DFT results

Within r²SCAN + defect scattering theory, a defect pair of a vacant titanium site and nitrogen in an interstitial position (Va(Ti)–N(i)) in Ti5Si3 (P63/mcm, No. 193) (one Ti removed from the 4d site) (remark: not checked against measurements; only the initial slope, as a whole at.% may add far less; only metastable, as the same atoms are lower as a pair) is found to have an average residual resistivity per at.% over crystal directions, dilute limit of 111 μΩ cm per at.%, an a-axis residual resistivity per atomic percent in the dilute limit of 129 μΩ cm per at.% and a Δρ0,c per at.% in the dilute limit of 75.9 μΩ cm per at.%.
Within r²SCAN + defect scattering theory, a defect pair of a vacant yttrium site and carbon in an interstitial position (Va(Y)–C(i)) in YSi (Cmcm, No. 63) (in a hole beside the vacant site) (remark: not checked against measurements; probably only metastable against splitting into two defects) is found to have an average residual resistivity per at.% over crystal directions, dilute limit of 96.5 μΩ cm per at.%, an a-axis residual resistivity per atomic percent in the dilute limit of 175 μΩ cm per at.%, a specific residual resistivity along the b axis (dilute limit) of 93.2 μΩ cm per at.% and a Δρ0,c per at.% in the dilute limit of 21.9 μΩ cm per at.%.
Within r²SCAN + defect scattering theory, a defect pair of a vacant ruthenium site and carbon in an interstitial position (Va(Ru)–C(i)) in Ru2Si (Pnma, No. 62) (vacancy at the Ru 4c site, NN shell Si at 2.45 Å) (remark: not checked against measurements) is found to have an average residual resistivity per at.% over crystal directions, dilute limit of 46.0 μΩ cm per at.%, an a-axis residual resistivity per atomic percent in the dilute limit of 60.1 μΩ cm per at.%, a specific residual resistivity along the b axis (dilute limit) of 28.6 μΩ cm per at.% and a Δρ0,c per at.% in the dilute limit of 49.5 μΩ cm per at.%.
Within LAK + defect scattering theory, a defect pair of a vacant niobium site and boron in an interstitial position (Va(Nb)–B(i)) in NbSi2 (P6222, No. 180) (in a hole beside the vacant site) (remark: not checked against measurements) is found to have an average residual resistivity per at.% over crystal directions, dilute limit of 80.8 μΩ cm per at.%.
O at a vacancy of Ru near Ru on Al's site in Ru2Al3 (I4/mmm) (replacing one 2a Al atom) was studied in PBEsol + defect scattering theory (remark: not checked against measurements), where its average residual resistivity per at.% over crystal directions, dilute limit equals 90.5 μΩ cm per at.%.
Within RPBE + defect scattering theory, a defect pair of a vacant aluminum site and carbon in an interstitial position (Va(Al)–C(i)) in Al8Mo3 (C2/m, No. 12) (Al vacancy at the 4i site, nearest neighbor Al at 2.68 Å, β = 101°) (remark: not checked against measurements; only the initial slope, as a whole at.% may add far less; may not be converged with the cell's size) is found to have an average residual resistivity per at.% over crystal directions, dilute limit of 7130 μΩ cm per at.%.
Within r²SCAN + defect scattering theory, Cl at a vacancy of W near W on Si's site in W5Si3 (I4/mcm, No. 140) (replacing one 8h Si atom) (remark: not checked against measurements; spin-orbit coupling would change it) is found to have an average residual resistivity per at.% over crystal directions, dilute limit of 84.6 μΩ cm per at.%, an a-axis residual resistivity per atomic percent in the dilute limit of 84.0 μΩ cm per at.% and a Δρ0,c per at.% in the dilute limit of 85.7 μΩ cm per at.%.
Within RPBE + defect scattering theory, an added Pt atom in NiSi2 (Fm-3m) (having taken the site of one Ni, which it pushed off) (remark: not checked against measurements; the real crystal may never be dilute in its defects; less reliable, as a host atom has left its site) is found to have a residual resistivity per atomic percent in the dilute limit of 14.0 μΩ cm per at.%.
Within LAK + defect scattering theory, interstitial C next to a vacancy of Sc in Al2Sc (Fd-3m) (remark: not checked against measurements; a host atom left its site as it relaxed; only metastable, as the same atoms are lower as a pair) is found to have a residual resistivity per atomic percent in the dilute limit of 55.2 μΩ cm per at.%.
Within r²SCAN + defect scattering theory, off-center Cl on Al's site in Al6Re (Cmcm, No. 63) (aluminum site at Wyckoff position 8e) (remark: not checked against measurements; only the initial slope, as a whole at.% may add far less) is found to have an average residual resistivity per at.% over crystal directions, dilute limit of 68.8 μΩ cm per at.%, an a-axis residual resistivity per atomic percent in the dilute limit of 103 μΩ cm per at.%, a specific residual resistivity along the b axis (dilute limit) of 53.3 μΩ cm per at.% and a Δρ0,c per at.% in the dilute limit of 50.3 μΩ cm per at.%.
An added Ag atom in CoSi2 (Fm-3m) (having taken the site of one Co, which it pushed off) was studied in r²SCAN + defect scattering theory (remark: not checked against measurements; less reliable, as a host atom has left its site), where its residual resistivity per atomic percent in the dilute limit equals 16.0 μΩ cm per at.%.
Within RPBE + defect scattering theory, a defect pair of a vacant aluminum site and carbon in an interstitial position (Va(Al)–C(i)) in Al2La (Fd-3m, No. 227) (remark: not checked against measurements; probably only metastable against splitting into two defects) is found to have a residual resistivity per atomic percent in the dilute limit of 45.6 μΩ cm per at.%.